r²SCAN ΔSCF predicts that the Au–Se complex (Au_Si–Se_Si) in diamond cubic elemental silicon (charge -1, atom: Se with 3 Si at 2.42 Å and 1 Au at 2.73 Å, part of the defect) (remark: such values missed their lab check, which had only other elements; one k-point can split like atoms by about 0.3 eV) has a Se 3d BE shift due to initial-state effects, relative to the Se-on-Si defect at q = 0 of -0.17 eV.